LDA run on polar orthorhombic (Pca21) HfO2 with Ca on 6.25% of the cation sites and Mo on 6.25% of the cation sites, stress-free, one quasi-random Hf28Ca2Mo2O64 cell, single domain, axis 1 the long one and 3 along the polarization as counted from fluorite (remark: not checked against measurements) finished: elastic stiffness constant C11 = 387 GPa, elastic stiffness constant C22 = 389 GPa, elastic stiffness constant C33 = 375 GPa, elastic stiffness constant C23 = 132 GPa, elastic stiffness constant C13 = 123 GPa, elastic stiffness constant C12 = 154 GPa
PBEsol run on zinc- and silicon-codoped wurtzite Al0.67Sc0.33N, with 4.17% and 4.17% of cation sites occupied, respectively, zero stress, one Al28Sc16Si2Zn2N48 special quasirandom structure (SQS), single-domain (remark: not checked against measurements) finished: elastic stiffness constant C11 = 290 GPa, elastic stiffness constant C12 = 145 GPa, elastic stiffness constant C13 = 132 GPa, elastic stiffness constant C33 = 186 GPa, elastic stiffness constant C44 = 91 GPa
LDA run on wurtzite-structure GaN with 8.33% of its cation sites occupied by La, (0001)-oriented film at -1% biaxial strain, single Ga44La4N48 special quasirandom structure, monodomain (remark: not checked against measurements) finished: elastic stiffness constant C11 = 318 GPa, elastic stiffness constant C12 = 148 GPa, elastic stiffness constant C13 = 114 GPa, elastic stiffness constant C33 = 353 GPa, elastic stiffness constant C44 = 76 GPa
r2SCAN run on wurtzite-structure AlN with 25% of its cation sites occupied by La, zero stress, one Al36La12N48 special quasirandom structure (SQS), single-domain (remark: not checked against measurements) finished: elastic stiffness constant C11 = 248 GPa, elastic stiffness constant C12 = 116 GPa, elastic stiffness constant C13 = 98 GPa, elastic stiffness constant C33 = 273 GPa, elastic stiffness constant C44 = 68 GPa
r2SCAN+rVV10 run on polar orthorhombic (Pca21) Hf0.5Zr0.5O2 with Ba on 6.25% of the cation sites and compensating vacancies on 3.12% of the O sites, (001) film at -2% biaxial strain, one quasi-random Hf15Zr15Ba2O62 cell, single domain, axis 1 the long one and 3 along the polarization as counted from fluorite (remark: not checked against measurements) finished: elastic stiffness constant C11 = 410 GPa, elastic stiffness constant C22 = 329 GPa, elastic stiffness constant C33 = 359 GPa, elastic stiffness constant C23 = 125 GPa, elastic stiffness constant C13 = 128 GPa, elastic stiffness constant C12 = 172 GPa
r2SCAN+rVV10 run on polar orthorhombic (Pca21) HfO2 with Zr on 50% of the cation sites, stress-free, one quasi-random Hf16Zr16O64 cell, single domain, axis 1 the long one and 3 along the polarization as counted from fluorite (remark: not checked against measurements) finished: elastic stiffness constant C11 = 397 GPa, elastic stiffness constant C22 = 404 GPa, elastic stiffness constant C33 = 391 GPa, elastic stiffness constant C23 = 131 GPa, elastic stiffness constant C13 = 116 GPa, elastic stiffness constant C12 = 154 GPa
LDA run on polar orthorhombic (Pca21) HfO2 with N on 6.25% of the anion sites and compensating vacancies on 3.12% of the O sites, stress-free, Hf32O58N4 cell, single domain, axis 1 the long one and 3 along the polarization as counted from fluorite (remark: not checked against measurements) finished: elastic stiffness constant C11 = 388 GPa, elastic stiffness constant C22 = 440 GPa, elastic stiffness constant C33 = 432 GPa, elastic stiffness constant C23 = 152 GPa, elastic stiffness constant C13 = 126 GPa, elastic stiffness constant C12 = 163 GPa
r2SCAN run on polar Pca2₁ HfO2 with cation-site fractions of 12.5% Gd and 12.5% Ta, at zero stress, single quasirandom Hf24Gd4Ta4O64 supercell without domain walls, tensor axes: 1 long axis, 3 along P (P = 0 in fluorite) (remark: not checked against measurements) finished: elastic stiffness constant C11 = 320 GPa, elastic stiffness constant C22 = 386 GPa, elastic stiffness constant C33 = 370 GPa, elastic stiffness constant C23 = 125 GPa, elastic stiffness constant C13 = 93 GPa, elastic stiffness constant C12 = 126 GPa